r2SCAN meta-GGA predicts that Sr3GaO [Pm-3m] has a νH of 0.278, a vL (polycrystal) of 4.149 km s⁻¹, a polycrystalline shear wave velocity of 2.301 km s⁻¹ and a Debye temperature (elastic) of 255.0 K.